Simulation summary

Task: estimate the r2SCAN+rVV10 result for the (001) surface of Ni2Cu (I41/amd) (10.5 Å film).
Answer: DOS near EF (about ±0.2 eV) 0.902 states/eV per atom and highest spin moment of any atom 0.707 Bohr magnetons

Task: estimate the HSEsol result for Ag8 Sb1 (I4/mmm, No. 139).
Answer: DOS near EF (about ±0.2 eV) 0.230 states/eV per atom

Task: estimate the DFT-PBEsol result for the C1 N3 Nb3 Ti1 (11-20) surface (R3m, No. 160) (film thickness 6.2 Å).
Answer: DOS near EF (about ±0.2 eV) 0.542 states/eV per atom

Task: estimate the r2SCAN+D3(BJ)-ATM result for the Al1 Sn2 Ti5 (100) surface (I4/mcm, No. 140) (film thickness 10.5 Å).
Answer: DOS near EF (about ±0.2 eV) 1.288 states/eV per atom

Task: estimate the DFT-PBEsol result for a (010)-oriented slab of Ga1 In2 Mg3 (approximately 14 Å in thickness, {110}-oriented in the parent tetragonal frame, lead in place of the outermost gallium) (remark: doubtful).
Answer: DOS near EF (about ±0.2 eV) 0.472 states/eV per atom

Task: estimate the DFT (LDA) result for Pd3 Sc2 Sn2 (R3m, No. 160).
Answer: DOS near EF (about ±0.2 eV) 0.678 states/eV per atom

Task: estimate the r2SCAN+rVV10 result for the Ca1 Ni1 Sb2 (100) surface (P4/nmm, No. 129) (film thickness 4.3 Å) (remark: doubtful).
Answer: DOS near EF (about ±0.2 eV) 0.553 states/eV per atom

Q: What does DFT-PBEsol give for O1 Sc6 Sn2 (Fm-3m, No. 225)?
A: The DOS near EF (about ±0.2 eV) is 1.227 states/eV per atom, the isotropic shear modulus μ (Hill approximation) is 35.37 GPa, the isotropic Young's modulus in the Voigt–Reuss–Hill (VRH) scheme is 93.51 GPa, the elastic constant C11 is 116.9 GPa, the elastic constant C12 is 72.97 GPa and the elastic constant C44 is 48.69 GPa.

Q: What does DFT (LDA) give for TiNbMnRu (F-43m)?
A: The DOS near EF (about ±0.2 eV) is 0.339 states/eV per atom and the average vF is 3.901 10⁵ m/s.

Q: What does DFT (LDA) give for Ca1 Co2 P2 (P4/nmm, No. 129)?
A: The DOS near EF (about ±0.2 eV) is 0.582 states/eV per atom.

Q: What does DFT-HSE06 give for the Au1 C1 Zr3 (110) surface (Cmcm, No. 63) (film thickness 12.9 Å)?
A: The DOS near EF (about ±0.2 eV) is 0.463 states/eV per atom.

Task: estimate the r2SCAN+D3(BJ)-ATM result for the Al1 Cu2 (10-10) surface (P-3m1, No. 164) (film thickness 3.6 Å).
Answer: DOS near EF (about ±0.2 eV) 0.540 states/eV per atom